When rhombohedral Pb₂CdSn₂S₅ (No. 166) is calculated with DFT (LDA) (remark: doubtful: it includes the strain energy of another functional's geometry), the E_form is -0.55 eV per atom.
When tetragonal Zr₂MoAu (No. 123) is calculated with HISS, the theoretical electronic band gap is 0.00 eV.
We ran DFT (r2SCAN) on tetragonal CaTi₂Ir₂ (No. 139) (P = 5 GPa) and found that its lattice constant a is 4.173 angstrom, its unit-cell edge length c is 10.76 angstrom, its crystallographic density D_x is 9.225 g/cm³, its mean nearest-neighbor separation is 2.656 angstrom, its minimum first-shell coordination distance d_min of Ti is 2.516 angstrom and its distance from Ti to its farthest first-shell neighbor is 2.516 angstrom.
We ran hybrid DFT (HSE06) on α′-Ag₃In (+3.38% shear deformation between [001] and [110]) and found that its lowest q = 0 optical phonon frequency ν_opt (minus sign if imaginary) is 89.44 1/cm.
When cubic CsRbNaIrCl₆ (No. 216) is calculated with mBJ, the directionally averaged hole effective mass (harmonic mean) is 3.625 m_0.
When Cd2Zn3S2Te3 (R3m) (at 1.5 GPa) is calculated with DFT (r2SCAN), the theoretical minimum direct energy gap is 0.506 eV.
We ran DFT (PBEsol) on hexagonal SnGeN₂ (No. 194) (remark: without LO-TO splitting) and found that its highest phonon wavenumber at q = 0 (without LO–TO splitting) is 721 1/cm.
We ran r2SCAN+SOC on RhAgCu2 (Pmm2) and found that its electronic density of states near the Fermi level (within about 0.2 eV) is 0.736 states/eV per atom and its mean Fermi speed is 3.481 10⁵ m/s.
We ran r2SCAN+rVV10 on trigonal ReWSe₂Te₂ (No. 156) and found that its crystallographic density D_x is 9.382 g/cm³, its mean nearest-neighbor separation is 2.590 angstrom, its lattice constant a is 3.446 angstrom, its unit-cell edge length c is 13.48 angstrom and its mean Re-site bond distance (CN = 6) is 2.604 angstrom.
We ran HISS on cubic Rb₄Ta₃NbO₁₂ (No. 229) and found that its theoretical electronic band gap is 3.93 eV.
We ran MS2 on tetragonal TaAu (No. 129) and found that its theoretical electronic band gap is 0.00 eV.
When Ta10CoRh (I4/mmm) is calculated with hybrid DFT (HSE06), the electronic density of states near the Fermi level (within about 0.4 eV) is 0.692 states/eV per atom, the ω_max(Γ) of the simulation cell is 193.9 1/cm and the mixing energy relative to Ta₅Rh and Ta₅Co in the P4/mmm structure is 6.568 meV per atom.
We ran hybrid DFT (HSE06) on SnHgS2 (R3m) and found that its theoretical minimum direct energy gap is 1.321 eV.
When cubic Rb₃AsSe₄ (No. 217) is calculated with vdW-DF2, the directionally averaged hole effective mass (harmonic mean) is 1.670 m_0.
When tetragonal PdAgSn₄ (No. 123) is calculated with DFT (PBEsol), the incompressibility is 78 GPa.
We ran DFT (PBEsol) on K3NaSe2 (P-4m2) (remark: doubtful: two programs disagree under PBEsol) and found that its directionally averaged hole effective mass (harmonic mean) is 2.954 m_0.
When orthorhombic FrRb₃TeSe (No. 24) is calculated with HSE03, the volume per atom is 50.6 Å^3/atom.
We ran GFN1-xTB (tight binding) on tetragonal In₄NP₂As (No. 115) (remark: without LO-TO splitting) and found that its highest phonon wavenumber at q = 0 (without LO–TO splitting) is 387 1/cm.
We ran DFT (PBEsol) on trigonal Ir₂Ni (No. 164) (+2% axial strain along [11-20] at fixed cross-section) and found that its lowest q = 0 optical phonon frequency ν_opt (minus sign if imaginary) is 94.46 1/cm.
We ran r2SCAN+rVV10 on tetragonal TaMoW₃ (No. 107) and found that its electronic density of states near the Fermi level (within about 0.2 eV) is 0.308 states/eV per atom.
When trigonal Hf₂SnSe₄Te₂ (No. 156) is calculated with rVV10, the E_form is -0.80 eV per atom.
We ran PET-OMAD-S (machine-learned potential) on Sn2GeSi7 (R3m) and found that its elastic stiffness coefficient c44 is 32.14 GPa, its Poisson's ratio (Hill) is 0.278, its theoretical Vickers hardness (H_v, empirical model) is 5.577 GPa, its longitudinal wave speed c_L in a polycrystal is 5.716 km s⁻¹, its shear sound speed (polycrystalline) is 3.169 km s⁻¹ and its elastic-constant Debye temperature T_D is 370.2 K.
When monoclinic MgBiSe₂Br (No. 12) is calculated with hybrid DFT (HSE06), the theoretical minimum direct energy gap is 2.666 eV.
We ran HSE06+D3(BJ) on rhombohedral Cu₂TiCl₆ (No. 146) and found that its volume per atom is 21.2 Å^3/atom.
When rhombohedral SrLaAsS (No. 160) is calculated with DFT (PBEsol), the theoretical minimum direct energy gap is 0.819 eV.
When monoclinic GeSn₄C (No. 8) is calculated with DFT (PBEsol) (remark: without LO-TO splitting), the highest phonon wavenumber at q = 0 (without LO–TO splitting) is 590 1/cm.
Experiment gives AgInS2 (phase not stated) a band gap of 1.95 eV. We ran hybrid DFT (HSE06) on trigonal AgInS₂ (No. 156) and found that its theoretical electronic band gap is 0.00 eV.
When monoclinic ZrVSi₂O₇ (No. 5) is calculated with hybrid DFT (HSE06), the maximum site-projected spin moment is 2.421 μB.
When rhombohedral VS₂ (No. 166) is calculated with PBEsol+DMFT, the maximum PM-phase persistent d-shell moment is 0.434 μB, the largest instantaneous d-shell magnetic moment is 1.829 μB and the quasiparticle mass enhancement factor m*/m_b is 1.439.
In the lab, ZnO (Fm-3m) shows a = 4.275 Å (rocksalt, powder, 298 K, quenched to 1 bar, X-ray diffraction) and a density of 6.91 g/cm³ (rock salt). We ran DFT (r2SCAN) on rock-salt ZnO (No. 225) and found that its lattice constant a is 4.268 angstrom, its crystallographic density D_x is 6.955 g/cm³, its mean nearest-neighbor separation is 2.134 angstrom, its minimum first-shell coordination distance d_min of O is 2.134 angstrom and its distance from O to its farthest first-shell neighbor is 2.134 angstrom.
We ran DFT (PBEsol) on monoclinic Zr₃TiAu₄Al₄ (No. 12) and found that its magnetic moment is 0.02 Bohr magnetons per atom.
We ran PET-OMAD-S (machine-learned potential) on trigonal GaB₂NAs₂ (No. 156) and found that its E_form is -0.21 eV per atom.